Computed values

ZnNiO2 in Pmmm by MN15 → maximum spin magnetic moment on a single atom 1.600 Bohr magnetons
Hf3NiO (hafnium nickel oxide) in Cmcm, No. 63, fixed Hf3NiN cell by DFT (r2SCAN) → elastic Debye temperature θD 341.2 K
B7N4P3 in I-4m2, +3% uniaxial strain along [100], other dimensions held by DFT (PBEsol) (remark: doubtful) → hole effective mass (harmonic mean over directions) 0.292 m₀
Cu8FeCo intermetallic in Cmmm, No. 65 by MACE-MPA-0 (machine-learned potential) → lowest zone-center optical phonon frequency (negative if imaginary) 97.43 1/cm
Al6Se5S in P3m1, No. 156, at a pressure of 1.5 GPa by r2SCAN+D3(BJ) → effective mass of electrons 0.44 m₀
MgPb3S4 (magnesium lead sulfide) in R-3m, No. 166 by DFT (PBEsol) (remark: doubtful: the gap is so narrow that the bands may be inverted) → effective mass of electrons 0.26 m₀
C6H6N2O5 in P21/c, at 4 GPa by HSE06+D3 → lattice parameter a 6.093 angstrom, b-axis length 7.819 angstrom, cell parameter along the c axis 14.52 angstrom, theoretical density 1.917 g/cc, average nearest-neighbor distance 1.132 angstrom, smallest first-neighbour distance of nitrogen 1.043 angstrom
NaGaS2 (sodium gallium sulfide) in I-42d, No. 122 by PET-OMat-S (machine-learned potential) → bulk modulus B0 35 GPa
Sr2NbN3 (strontium niobium nitride) in C2/c, No. 15 by M08-HX → calculated direct band gap 5.743 eV
V2InO6 in C2/m by PBEsol+DMFT → maximum long-time d-shell magnetic moment in the paramagnetic phase 0.417 Bohr magnetons, largest instantaneous d-shell magnetic moment 1.492 Bohr magnetons, effective mass enhancement 1.665
WTi2Si2C5 in R3m by DFT (PBEsol) → DOS near EF (about ±0.2 eV) 0.332 states/eV per atom
Hg3Be3SeTe5 in P3m1, No. 156 by hybrid DFT (HSE06) → calculated band-gap energy 0.51 eV
CuGa4MnSe8 in R3m, on the lattice of CuIn4MnSe8 by DFT (r2SCAN) → net spin moment 0.28 μB/atom
Se2Cl in C2/m, No. 12 by RPA@r2SCAN (remark: doubtful: it includes the strain energy of another functional's geometry) → heat of formation -0.09 eV per atom
CrTi4C2N3 in R3m, No. 160 by DFT (PBEsol) → lattice parameter a 2.998 angstrom, cell parameter along the c axis 36.06 angstrom, theoretical density 5.491 g/cc, average nearest-neighbor distance 2.091 angstrom
Ir2CuAl4 intermetallic in R-3m, No. 166 by SevenNet-0 (machine-learned potential) → c44 20.73 GPa, Voigt-Reuss-Hill Poisson ratio ν_VRH 0.429, longitudinal sound velocity vl (polycrystalline) 4.900 km/s, polycrystalline transverse sound velocity 1.726 km/s, elastic Debye temperature θD 235.8 K
As in R-3m by MGGAC → DOS near EF (about ±0.2 eV) 0.093 states/eV per atom
ScCu4P2 (scandium copper phosphide) in P42/mnm, No. 136 by DFT (PBEsol) → DOS near EF (about ±0.4 eV) 0.289 states/eV per atom
ZrHf4S9Te in P3m1, No. 156, -0.5% equibiaxial strain in (0001) by r2SCAN+D3(BJ) → lattice parameter a 3.638 angstrom, cell parameter along the c axis 29.91 angstrom, theoretical density 5.915 g/cc, average nearest-neighbor distance 2.558 angstrom, smallest first-neighbour distance of sulfur 2.497 angstrom, longest S–neighbour distance in the first coordination sphere 2.560 angstrom
HfTa2W8 intermetallic in C2/m, No. 12, uniaxial [001] strain of +1.5% by DFT (r2SCAN) → DOS near EF (about ±0.4 eV) 0.498 states/eV per atom, strain-induced change in total energy 3.292 meV atom⁻¹, stress along the uniaxial loading direction (positive for tension) 4.275 GPa
S in Cmcm, No. 63, at a pressure of 3 GPa by DFT (r2SCAN) → effective mass of electrons 0.25 m₀
PbFeTeO6 in P312, No. 149 by PET-OMat-S (machine-learned potential) (remark: doubtful: it relaxed to a cell whose proportions differ from the given one's by over 8%; without LO-TO splitting) → maximum zone-center phonon frequency (no LO-TO splitting) 615 1/cm
NaCl in R3m by MACE-MPA-0 (machine-learned potential) → c44 4.52 GPa, Voigt-Reuss-Hill Poisson ratio ν_VRH 0.387, longitudinal sound velocity vl (polycrystalline) 3.972 km/s, polycrystalline transverse sound velocity 1.705 km/s, elastic Debye temperature θD 182.6 K [measured: NaCl (Fm-3m): Debye temperature = 280 K (calorimetric, fit at T near theta/2); NaCl (NaCl structure, Fm-3m): Poisson's ratio = 0.255 (polycrystal, 298 K, Voigt-Reuss-Hill average of single-crystal constants, from single-crystal elastic constants); NaCl (halite, Fm-3m): longitudinal speed of sound = 4.57 km/s (polycrystal, pore-free evaporite rock, mean value); NaCl (rock salt, Fm-3m): transverse speed of sound = 2.603 km/s (295 K, Hill average of measured single-crystal constants, ultrasonic pulse)]
Ni12AlP3 (nickel aluminum phosphide) in P4/mmm, No. 123, +1.6% equibiaxial strain in (100) by optB88-vdW → DOS near EF (about ±0.4 eV) 0.775 states/eV per atom